First-principles data

1. clean (110) surface of InAs, etch step *InBr + Br2(g) → *InBr-Br + Br (on 1 As), where Br is shared with In (Br2 splitting its Br-Br bond; once the site has reacted with 1 Br2), lateral cell area of 1.57 nm²: ωB97M-V//r2SCAN+rVV10 (remark: not checked against measurements; a barrierless path may exist; a higher saddle may lie on the way; a lower path may exist; the saddle covers only a later part of the step) activation barrier relative to the initial state 0.28 eV, TS energy relative to separated reactants -2.22 eV
2. α-cristobalite SiO2(101) with 4.9 NH2 per nm², reaction N-H* + ZrCp(NMe2)3 → N-Zr(C5H5)(NMe2)2* + HNMe2 (first ligand exchange), 1.63 nm² cell: rev-vdW-DF2//r2SCAN+rVV10 (remark: r2SCAN+rVV10 missed its lab check on barriers; the surface is metastable, as it has a lower form) barrier height ΔE‡ referenced to the adsorbed reactant state 0.47 eV, E_TS relative to the separated reactants -0.34 eV, reverse activation energy relative to the adsorbed products 0.46 eV, overall barrier for reaction and desorption, taken as the largest uphill energy difference from any earlier to any later state 0.47 eV
3. amorphous Si3N4 with 4.3 NH2 and 4.3 NH per nm², etch step (*N)SiF3 + HF(g) + HF(g) → *NH + HF(g) + SiF4(g) (HF breaking the last Si-N back bond, with a second HF as the proton's relay; once the site has reacted with 2 HF), one Si at the site coordinated before the step to F at 1.58, 1.58 and 1.58 Å and N at 1.67 Å, 1.16 nm² simulation cell: HSE06-D3(BJ)//r2SCAN+rVV10 (remark: r2SCAN+rVV10 missed its lab check on barriers; a higher saddle may lie on the way; its edge-sharing tetrahedra may be unusually reactive; one patch of a glass that a learned potential made; one site of one small amorphous model; the surface is metastable, as it has a lower form) intrinsic barrier from the adsorbed state 1.52 eV, TS energy relative to separated reactants -0.10 eV, reverse activation energy from the adsorbed products 0.87 eV, effective barrier including desorption, defined as the largest rise from any state to a later state 1.61 eV
4. Ge(100)-2×1 with the dangling bond of every dimer atom saturated by one H, etch step (*Ge)2(*GeH)Ge(OH) + H2O(g) → (*Ge)2Ge(OH)2 + *GeH2 (H2O breaking the Ge-Ge dimer bond), periodic slab with a lateral area of 1.28 nm²: r2SCAN+rVV10 (remark: this method missed its lab check on barriers) ΔE‡ relative to the adsorbed reactants 1.24 eV, barrier height relative to the separated reactants 0.73 eV, reverse barrier 1.00 eV
5. Si(001) 2×1 surface without co-adsorbates, reaction SiHCl2* → SiHCl* + Cl* (decomposition of an adsorbed fragment; the group's Cl moves to a surface Si atom that is bonded to its site, and its Si atom bonds to a surface Si atom that is bonded to its site) at neighbouring atoms of two dimers in one row (Si-SiHCl2 and Si-H), 2.36 nm² slab cell: rev-vdW-DF2//r2SCAN+rVV10 (remark: r2SCAN+rVV10 missed its lab check on barriers; the reference surface isn't in its lowest form; the reference surface relaxed to a lower form) E_act 0.77 eV, reverse barrier 0.70 eV
6. Si2N2O (amorphous, surface groups per nm²: 1.7 NH2, 3.4 OH, 3.4 NH), etch step (*N)(*O)2Si(NH2) + HCl(g) → (*O)2SiCl(NH2) + *NH (HCl breaking the Si-N back bond), Si center, neighbors before reaction O (1.63 Å), O (1.64 Å), N (1.71 Å) and N (1.72 Å), scission of the 1.72 Å bond, 1.18 nm² cell: rev-vdW-DF2//r2SCAN+rVV10 (remark: r2SCAN+rVV10 missed its lab check on barriers; a proton is already shared or passed in the adsorbed state; its edge-sharing tetrahedra may be unusually reactive; one patch of a glass that a learned potential made; one site of one small amorphous model; the surface is metastable, as it has a lower form) ΔE‡ relative to the adsorbed reactants 1.32 eV
7. chlorinated α-Al2O3(0001) with surface densities of 5.1 nm⁻² terminal Cl and 5.1 nm⁻² bridging OH, reaction O-H* + Si2Cl6 → O-Si(SiCl3)Cl2* + HCl (first ligand exchange; SiCl3 = trichlorosilyl), periodic cell with a 1.37 nm² cross section: rev-vdW-DF2//r2SCAN+rVV10 (remark: r2SCAN+rVV10 missed its lab check on barriers) barrier height ΔE‡ referenced to the adsorbed reactant state 2.78 eV, E_TS relative to the separated reactants 2.50 eV, reverse activation energy relative to the adsorbed products 0.67 eV, overall barrier for reaction and desorption, taken as the largest uphill energy difference from any earlier to any later state 2.78 eV
8. clean amorphous HfO2 surface, ligand transfer O* + CF4 → O-CF3* + F*, which hands F to a top Hf atom (originally bonded to 5 O), lateral cell area of 1.19 nm²: rev-vdW-DF2//r2SCAN+rVV10 (remark: not checked against measurements; a lower path may exist; one patch of a glass that a learned potential made) intrinsic barrier from the adsorbed state 1.51 eV, TS energy relative to separated reactants 1.21 eV, reverse barrier 3.07 eV, effective barrier, defined as the largest rise from any state to a later state 1.51 eV
9. anatase TiO2(001) ALD starting surface with 4.7 terminal hydroxyls (OH) per nm², reaction O-H* + O-TiBr3* → (O)2TiBr2* + HBr (later ligand exchange; following O-H* + TiBr4 → O-TiBr3* + HBr; the grafted Ti is bonded to one O and one OH of the surface), 1.28 nm² slab cell: ωB97M-V//r2SCAN+rVV10 (remark: r2SCAN+rVV10 missed its lab check on barriers) E_act 0.60 eV, reverse activation energy from the adsorbed products 0.52 eV